First-principles data

compound; space group; case; theory; remark; result
tetragonal LaVO4; I41/amd; (100) surface, ending in O over LaVO2; DFT-r2SCAN; -; outward shift δz of outer O atoms with respect to mid-slab -0.08 Å
Ba2LaBiO6; C2/m; Mg on La's site, in the growth that favours it most; r²SCAN with HSE06 band edges; -; defect formation energy E^f for a mid-gap Fermi level 0.93 eV
Ba3Zr2O7; I4/mmm; Mn on Zr's site, in the growth that favours it most; r²SCAN with HSE06 band edges; further charges may be stable; "E_form at the VBM (q = +1) -0.20 eV; E_form at the VBM (q = -1) 3.32 eV; E_form at the VBM (q = -2) 6.80 eV"
Ba1 Cu6 Ge2 S8; Pbcm; H interstitial defect (H_{i}), in the growth that favours it most; r²SCAN with HSE06 band edges; -; "E_form at the VBM (q = +1) 0.78 eV; E_form at the VBM (q = 0) 2.49 eV; E_form at the VBM (q = -1) 3.20 eV"
Gd1 Tl1 Zn1 (10-11); P63/mmc; terminated by a half-occupied layer of Zn, with Gd beneath; DFT-r2SCAN; -; work function Φ 3.31 eV
Zn0.75Mg0.25V2O4; I41/a; substitutionally disordered alloy; r²SCAN+U; -; "avg. NN spacing (Zn–O) 1.97 Å; avg. NN spacing (Mg–O) 1.97 Å"
O2 S2 Tl2 U1; C2/m; -; r²SCAN+rVV10; -; "energy cost of exfoliation per unit area (ΔE_exf) 31.7 meV Å⁻²; energy per atom required to isolate a layer from the bulk 111 meV atom⁻¹; IE (monolayer) 5.09 eV"
C4H2O4Pb; P21/c; -; DFT-HSE06; -; calculated Eg (monolayer) 4.63 eV
NiTiO3 (nickel titanium oxide); R3c; (11-20) facet, O-terminated, with O and O beneath, from the bulk band edges; r²SCAN+U; -; ionization potential (IP) 7.20 eV
B1 C1 Mn2 Sc1 (112); Cmcm; Mn-terminated, with B beneath; DFT-r2SCAN; -; outward shift δz of outer Mn atoms with respect to mid-slab 0.06 Å
K2Zn(NH2)4 (potassium ammonozincate); P-1; (001) facet, H-terminated, with H beneath; DFT-r2SCAN; -; surface energy per unit area 0.13 J/m2
Al4GeO8; C2/m; Sb on Ge's site; r²SCAN with HSE06 band edges; -; "E(+/-) - E_VBM 4.75 eV; E_CBM - E(+/-) 1.20 eV"
Hg1 S3 Zn2; Fdd2; Li substituting for Hg (LiHg), in the growth that favours it most; r²SCAN with HSE06 band edges; further charges may be stable; "E_form at the VBM (q = +1) 0.82 eV; E_form at the VBM (q = -1) 1.10 eV"
Nb1 Si1 (010); Cmcm; Nb-terminated, with Si beneath; DFT-r2SCAN; -; outward shift δz of outer Nb atoms with respect to mid-slab -0.09 Å
Bi2 O6 Te1; P21/c; Te on the Bi site (TeBi); r²SCAN with HSE06 band edges; further charges may be stable; "zero-phonon line for hole capture in charge state -1 3.22 eV; relaxation energy E_rel (hole capture, initial charge -1) 0.66 eV; average vibrational quantum for hole capture by a center of charge -1 67 meV; classical barrier for nonradiative hole capture in charge state -1 2.46 eV; emission peak energy for radiative hole capture in charge state -1 2.56 eV; emission FWHM at 300 K for hole capture in charge state -1 0.54 eV"
Ba2 Ga1 In1 O5; Imma; K substituting for Ba (KBa), in the growth that favours it most; r²SCAN with HSE06 band edges; further charges may be stable; defect formation energy E^f for a mid-gap Fermi level 0.29 eV
alpha-quartz SiO2; P3221; interstitial O; DFT-HSE06; shallow levels aren't counted; "highest charge state in which the defect is stable 1 e; lowest stable q -2 e"
Fe0.733Ta0.267B; Cmcm; random alloy; DFT-r2SCAN; -; formation energy per atom -0.32 eV/atom
Ba3 O1 (010); Cmme; Ba-terminated, with O beneath; r²SCAN+rVV10; -; work function Φ 2.66 eV
Ag1 Cr2 S4 (110); Fd-3m; AgCrS2-terminated, with S beneath and, on the other side, S-terminated, with Cr beneath; DFT-r2SCAN; -; "mean surface energy γ 0.78 J/m2; directionally averaged mean tensile surface stress f 0.7 N/m"
Pr2Ta2O7Cl2; C2/m; (100) surface, ending in Cl (out of OCl) over Pr, O (out of OCl) and O; DFT-r2SCAN; -; surface energy per unit area 0.73 J/m2
ZnO; -; Ca migration by the interstitial mechanism, wurtzite, charge +2; RPA+ on HSE06's orbitals; "In r2SCAN a form with the displaced host atom further from the guest, or the host further rearranged, lies up to 0.3 eV below the lowest compact form; this method missed its lab check"; barrier height for (0 0 1) in-plane migration 0.47 eV
Zr2V2C3; C2/m; (001) surface, ending in V over C; DFT-r2SCAN; -; direction-averaged surface stress (tensile positive) 2.0 N/m
MgCN2 (magnesium carbodiimide); R-3m; Mg vacancy (VMg); r²SCAN with HSE06 band edges; further charges may be stable; "zero-phonon line for electron capture in charge state -1 3.40 eV; Franck–Condon shift for electron capture at charge -1 0.86 eV; ⟨ħω⟩ (e⁻ capture, initial q = -1) 63 meV; lower limit of the Huang-Rhys parameter for electron capture at q = -1 13.7; classical barrier for electron capture by multiphonon emission at a center of charge -1 1.86 eV; luminescence peak if a centre of charge -1 captures an electron radiatively 2.53 eV"
Li3 O6 Sb1 Zn2; C2/m; F substituting for O (FO), site 4i at 0.26 0 0.73, in the growth that favours it most; r²SCAN with HSE06 band edges; -; "E_form at the VBM (q = +1) -1.74 eV; E_form at the VBM (q = -1) 5.74 eV"
Cd1 Mg1 Te2; Cm; Cd on the Te site (CdTe); DFT-HSE06; further charges may be stable; "E(2+/0) - E_VBM 1.37 eV; E_CBM - E(2+/0) 1.02 eV; E(0/-) - E_VBM 2.21 eV; E_CBM - E(0/-) 0.18 eV"
Br3 Cu3 P4 S3; Pnma; Te substituting for Br (TeBr), site 8d at 0.2 0.05 0.84; DFT-HSE06; -; "E(0/-) - E_VBM 1.37 eV; E_CBM - E(0/-) 1.34 eV"
ZB gallium monoarsenide; -; complex of Sn substituting for Ga and As on the Ga site (SnGa–AsGa); DFT-HSE06; shallow levels aren't counted; "highest charge state in which the defect is stable 3 e; lowest stable q 0 e"
Co1 Dy1 Sn1 (100); Pnma; Dy-terminated, with Co beneath; DFT-r2SCAN; -; work function Φ 2.58 eV
B1 P1 Si2 (101); I-42d; terminated by a half-occupied layer of Si, with P beneath, from the bulk band edges; DFT-r2SCAN; -; CBM depth below vacuum 4.62 eV
pyrite-type GeN2; Pa-3; N vacancy (VN); DFT-HSE06; -; "E(-/3-) - E_VBM 2.91 eV; E_CBM - E(-/3-) 0.95 eV"
MgNb2O6; Pbcn; Cl on O's site, site 8d at 0.08 0.12 0.59; DFT-HSE06; further charges may be stable; "zero-phonon line for hole capture in charge state 0 3.82 eV; relaxation energy E_rel (hole capture, initial charge 0) 1.06 eV; average vibrational quantum for hole capture by a center of charge 0 75 meV; lower bound on the HR factor for hole capture at charge 0 14.0; classical barrier for nonradiative hole capture in charge state 0 1.80 eV; emission peak energy for radiative hole capture in charge state 0 2.76 eV"